DFT results

trigonal GaAsHBr [P3m1] by r²SCAN with independent particles and HSE06's gap -> spread of the onset of absorption between polarisations 2.04 eV, electronic permittivity by independent particles 5.57, limiting solar efficiency of a film 500 nm thick 22.6 %, absorption coefficient at 589 nm 3.53 per μm